Within r²SCAN+rVV10, the reaction Si-H + HBr → Si-Br + H2 of one molecule with one Si-H bond in amorphous SiC:H with a hydrogen content of 42 at.% (simulation cell Si40C44H60) (cleavage of one 1.5 Å bond chosen for a low-lying transition state, between an attacked Si bonded to 1 H and 3 C and a leaving H bonded to 1 Si) (remark: the glass is a bond-switching model) is found to have a change in zero-point energy on forming the prereaction complex from the gas-phase molecule and the empty glass of 0.04 eV, a zero-point energy correction to the transition-state energy relative to the free gas and the empty glass of 0.01 eV and a change in zero-point energy on reaction, from the free gas and the empty glass to the reacted glass and the free by-product of -0.10 eV.
The reaction Si-C + HBr → Si-Br + H-C of one molecule with one Si-C bond in amorphous Si40O40N18C10H14 cell representing SiOCN with 11 at.% H (for one representative 1.84 Å Si–C bond, attacked Si coordinated by 1 O and 3 C, leaving C by 2 H and 2 Si, at 105°, 109° and 114° to the breaking bond) was studied in r²SCAN+rVV10 (remark: the glass is a bond-switching model), where its change in zero-point energy on forming the prereaction complex from the gas-phase molecule and the empty glass equals 0.04 eV and its zero-point contribution to the energy of reaction (referenced to the isolated molecule and pristine glass) equals 0.18 eV.
The reaction Ge-S + HBr → Ge-Br + H-S of one molecule with one Ge-S bond in a-GeS2 (scission of a representative 2.27 Å bond, with 4 S around the attacked germanium and 2 Ge subtending 82° at the leaving sulfur) was studied in r²SCAN+rVV10 (remark: a learned potential made the glass), where its change in zero-point energy on forming the prereaction complex from the gas-phase molecule and the empty glass equals 0.04 eV and its zero-point contribution to the energy of reaction (referenced to the isolated molecule and pristine glass) equals 0.08 eV.
The reaction B-C + HBr → B-Br + H-C of one molecule with one B-C bond in amorphous Si28B24N54C8H10 cell representing SiBCN with 8 at.% H (at one 1.61 Å bond picked for a low transition state and for a low product, with the attacked B bonded to 2 N and 1 C, and the leaving C to 4 B at angles of 109°, 111° and 118° to the bond) was studied in r²SCAN+rVV10 (remark: the glass is a bond-switching model; this glass's gap and easiest reactions may be those of defects), where its change in zero-point energy on forming the prereaction complex from the gas-phase molecule and the empty glass equals 0.04 eV, its zero-point energy correction to the transition-state energy relative to the free gas and the empty glass equals -0.04 eV and its zero-point contribution to the energy of reaction (referenced to the isolated molecule and pristine glass) equals 0.18 eV.
Within r²SCAN+rVV10, the reaction Se-Se + HCl → Se-Cl + H-Se of one molecule with one Se-Se bond in amorphous GeSe2 (at one 2.44 Å bond picked as typical, with the attacked Se bonded to 1 Ge and 1 Se, and the leaving Se to 1 Ge and 1 Se at an angle of 93° to the bond) (remark: a learned potential made the glass) is found to have a change in zero-point energy on forming the prereaction complex from the gas-phase molecule and the empty glass of 0.04 eV and a zero-point contribution to the energy of reaction (referenced to the isolated molecule and pristine glass) of 0.05 eV.
The reaction Al-O + H2S → Al-SH + H-O of one molecule with one Al-O bond in a-LaAlO3 (at one 1.73 Å bond chosen for a low-energy saddle point, where the Al under attack has 4 O neighbours and the leaving O has 2 Al and 1 La, its other bonds lying at 114° and 138° to this one) was studied in r²SCAN+rVV10 (remark: a learned potential made the glass; other bonds change too; includes a lasting rearrangement of the glass), where its change in zero-point energy on forming the prereaction complex from the gas-phase molecule and the empty glass equals 0.10 eV.
Within r²SCAN+rVV10, the reaction Ti-O + H2S → Ti-SH + H-O of one molecule with one Ti-O bond in a-TiO2 (scission of a representative 2.17 Å bond, with 6 O around the attacked titanium and 3 Ti around the leaving oxygen, whose other bonds lie 102° and 112° from it) (remark: a learned potential made the glass; other bonds change too; includes a lasting rearrangement of the glass) is found to have a change in zero-point energy on forming the prereaction complex from the gas-phase molecule and the empty glass of 0.17 eV.
The reaction Ga-O + CH3OH → Ga-OCH3 + H-O of one molecule with one Ga-O bond in a-InGaZnO4 (for one 1.84 Å Ga–O bond chosen for its low-energy transition state, attacked Ga coordinated by 4 O, leaving O by 3 Ga, Ga–O–Ga angles 114° and 152° to that bond) was studied in r²SCAN+rVV10 (remark: a learned potential made the glass), where its change in zero-point energy on forming the prereaction complex from the gas-phase molecule and the empty glass equals 0.11 eV.
The reaction B-O + HCl → B-Cl + H-O of one molecule with one B-O bond in borosilicate glass with a 4:15 molar ratio of boron to silicon (model composition Si30B8O72) (for cleavage of an individual 1.36 Å B–O bond chosen for a low-lying transition state, target B bearing 3 O, departing O shared by 1 B and 1 Si, bridging angle 138°) was studied in r²SCAN+rVV10 (remark: the glass is a bond-switching model), where its change in zero-point energy on forming the prereaction complex from the gas-phase molecule and the empty glass equals 0.04 eV.
Within r²SCAN+rVV10, the reaction Si-N + H2 → Si-H + H-N of one molecule with one Si-N bond in a-Si4O5N2 (one bond picked for low TS energy, r = 1.8 Å, attacked Si coordination: 3 N + 1 O, leaving N coordination: 3 Si (88°, 129° to the bond)) (remark: a learned potential made the glass) is found to have a change in zero-point energy on forming the prereaction complex from the gas-phase molecule and the empty glass of 0.05 eV, a zero-point energy correction to the transition-state energy relative to the free gas and the empty glass of 0.15 eV and a zero-point contribution to the energy of reaction (referenced to the isolated molecule and pristine glass) of 0.30 eV.
The reaction Si-O + NH3 → Si-NH2 + H-O of one molecule with one Si-O bond in a-CaMgSi2O6 (attack at Si 4-fold coordinated by O, leaving O linked to 1 Si and 2 Mg at 113° and 125° to the reacting bond, one 1.65 Å bond chosen for low product energy) was studied in r²SCAN+rVV10 (remark: a learned potential made the glass; other bonds change too), where its change in zero-point energy on forming the prereaction complex from the gas-phase molecule and the empty glass equals 0.13 eV and its zero-point contribution to the energy of reaction (referenced to the isolated molecule and pristine glass) equals 0.12 eV.
The reaction Si-O + CH3OH → Si-OCH3 + H-O of one molecule with one Si-O bond in borophosphosilicate glass with three B and two P to 14 Si (modelled as Si28B6P4O75) (at one 1.66 Å bond picked for a low transition state, with the attacked Si bonded to 4 O, and the leaving O to 1 P and 1 Si at an angle of 123° to the bond) was studied in r²SCAN+rVV10 (remark: the glass is a bond-switching model; other bonds change too; includes a lasting rearrangement of the glass), where its change in zero-point energy on forming the prereaction complex from the gas-phase molecule and the empty glass equals 0.07 eV and its zero-point contribution to the energy of reaction (referenced to the isolated molecule and pristine glass) equals 0.06 eV.